Within r²SCAN, the Te$_\text{Se}$ defect (site 1 of 2) in triclinic La$_{6}$SnP$_{2}$Se$_{3}$ in P$\bar{1}$, no. 2 (1 of 9 replaced) is found to have a density of states within about 0.4 eV of the Fermi level of 0.358 states/eV per atom.
The neutral V$_\text{P}$ defect in hexagonal Ti$_{6}$BP$_{2}$ in P$\bar{6}$2m, no. 189 (27-site supercell) was studied in TM, where its density of states within about 0.4 eV of the Fermi level equals 0.643 states/eV per atom.